La2Sn2O7 (lanthanum stannate) (Fd-3m) was studied in DD-RSH-CAM with spin-orbit coupling, where its theoretical Eg^dir − Eg (DD-RSH-CAM) equals 0.00 eV.
Within r²SCAN+U, Bi2FeGaO6 (P1) is found to have a ρ of 7.96 g/cc and an energy relative to the most stable decomposition products of 24 meV per atom.
Within the Bethe-Salpeter equation for an X-ray absorption spectrum (on r²SCAN's bands), orthorhombic silver(I) chromate (remark: at one of O's 3 sites) is found to have a BSE absorption cross-section at the first O K-edge peak of 2.39 Mb.
Within r²SCAN+rVV10, CaY2Te4 (P2/m) is found to have a magnetic moment per atom of 0.00 μ_B/atom.
Within r²SCAN, beta-Ta2H (C222) is found to have a ρ of 15.58 g/cc, an energy relative to the most stable decomposition products of -17 meV per atom, a cohesive energy Ec of 6.27 eV per atom and a total density of states (TDOS) at EF of 0.48 per eV per atom.
Within HSE, LaAgO2 (R-3m) is found to have an a-axis lattice thermal conductivity at 300 K (BTE, HSE06) of 11.25 W/mK, a phononic thermal conductivity κph parallel to the crystallographic b axis at 300 K from the BTE at the HSE06 level of 11.25 W/mK, a lattice thermal conductivity along the c axis at 300 K (BTE, HSE06) of 18.56 W/mK, a phonon mean free path at 50% cumulative lattice thermal conductivity at 300 K (BTE, HSE06) of 119.0 nm, a directionally averaged lattice thermal conductivity κL of the isotopically pure crystal at 300 K from the HSE06 phonon BTE of 13.84 W/mK and a 4-phonon scattering normalised by total scattering for heat-transporting modes at 300 K (phonon Boltzmann equation, HSE06 hybrid DFT) of 12.3 %.
Within GGA-PBEsol, an IrSb(20-21) slab (P63/mmc) is found to have a surface energy per unit area of 1.11 J/m².
Within r²SCAN+DMFT at 600 K with a fixed double counting, Mn7Pd9 (I4/mmm) is found to have a relative change in resistivity for a tenfold reduction in the assumed scattering rate of 13 %, a DMFT-calculated S²/ρ in the PM phase at 600 K of 7.3 μW/(cm K²) and a paramagnetic DMFT electronic thermal conductivity at 600 K of 13.5 W/mK.
Within r²SCAN, from the Fermi surface, Sc3As2S (P-3m1) is found to have a mean free-carrier plasma frequency ωpl of 4.26 eV.
ZrVO4 (C2/c) was studied in r²SCAN, where its theoretical band gap equals 0.42 eV.
a Cu2CdGeTeS3(001) slab (Cm) was studied in r²SCAN+rVV10, where its surface energy per unit area equals 0.47 J/m².
Bi4Al7CrO18 (P2) was studied in r²SCAN, where its shear modulus G equals 75 GPa and its E equals 187 GPa.
Hf6ON (R-3) was studied in r²SCAN+rVV10, where its shear modulus G equals 91 GPa and its E equals 230 GPa.
The (010) surface of LaMnGaO5 (Pbam) was studied in r²SCAN+U, where its surface energy per unit area equals 1.20 J/m².
Within GGA-PBEsol, La3PbC (Pm-3m) is found to have a fully quasi-harmonic average linear thermal expansivity at 300 K using the PBEsol functional of 6.2 10⁻⁶/K and a proportion of the positive thermal expansion contribution cancelled by negative-Grüneisen phonons at 300 K in PBEsol of 11 %.
Within Boltzmann equation in r²SCAN, with Fe's mass set to 27, orthorhombic LaFeO3 (Pnma) (temperature: 300, grain: 20, mass of: Fe, mass: 27.0) (remark: without scattering by spins) is found to have a κl,b (300 K, BTE, r2SCAN, mass substitution on one element) of 4.77 W/mK, a r²SCAN Boltzmann transport lattice thermal conductivity κ_lat along c at 300 K with an artificial mass for one element of 5.37 W/mK and a mean LTC at 300 K and 20 nm grain size from BTE calculations with the r2SCAN meta-GGA after changing one element's atomic mass of 2.68 W/mK.
Within r²SCAN, CaNb3O6 (Immm) is found to have a maximum atomic magnetic moment μ_max of 0.18 Bohr magnetons, a magnetization of 0.00 T and an energy gain of the FM state over the most stable alternative spin configuration of -9 meV per magnetic atom.
AgMg2GaSe4 (Pmn21) (temperature: 300) was studied in r²SCAN+rVV10, where its lattice thermal conductivity along [001] at 300 K obtained by solving the BTE with r2SCAN force constants equals 1.99 W/mK.
Within DD-r²SCANH with spin-orbit coupling, Mg2HgS3 (Cmc21) is found to have a theoretical band gap of 3.66 eV.
orthorhombic distrontium silicide was studied in HSE06, with r²SCAN's spin-orbit correction, where its theoretical photodiode band gap equals 0.82 eV.
Within HSE06, on the structure from r²SCAN+U, of the electrons alone, at long wavelengths, LiGdMo2O8 (I-4) is found to have a birefringence δ of 0.010 and a n of 1.977. In experiments on LiGdMo2O8 (scheelite, I41/a), the refractive index is 1.95 (single crystal, approximate, both polarisations).
a MnAu4(110) slab (I4/m) was studied in r²SCAN, where its workfunction equals 4.88 eV.
Mg2CoNb2O8 (C2/c) was studied in r²SCAN+U (remark: without LO-TO splitting), where its ω_max(Γ) equals 857 1/cm.
Within r²SCAN+rVV10, PbTaSe2 (P-6m2) is found to have a formation energy from the elements of -0.71 eV per atom.
In2V2O7 (Fd-3m) was studied in r²SCAN+U, where its minimum optical phonon frequency at q = 0 equals -88 1/cm.
Ti4C3N (R-3m) was studied in phonons alone in r²SCAN, at 300 K, where its r2SCAN electron mean free path at 300 K, including any spin-orbit correction equals 13.2 nm and its resistivity due to electron-phonon scattering at 300 K equals 13.83 μΩ-cm.
Within HSE, LaSnO (P4/nmm) is found to have a ρ of 6.50 g/cc and an energy relative to the most stable decomposition products of -47 meV per atom.
Within r²SCAN, ZrFe3Si2 (Pmmn) is found to have a bulk modulus B of 149 GPa.
Within HSE, monoclinic silver(I) carbonate is found to have a theoretical band gap of 1.88 eV. When it is measured, the band gap is 2.5 eV (monoclinic).
Within HSE, Y2MgSe4 (Fd-3m) is found to have a theoretical band gap of 2.18 eV.
Within Boltzmann equation in r²SCAN+rVV10, In6Se7 (P21/m) (remark: without scattering by electrons) is found to have a ratio of κL in the most conductive direction to that in the least conductive at 300 K (Boltzmann transport, r²SCAN) of 2.16, a r2SCAN BTE phonon thermal conductivity κph in the direction of poorest heat conduction at 300 K of 0.39 W/mK and a Tr(κL)/3 at 300 K from DFT (r2SCAN) and the Boltzmann transport equation of 0.57 W/mK.
Within r²SCAN, LiFeSiO4 (Pna21) is found to have a magnetic moment per atom of 0.00 μ_B/atom.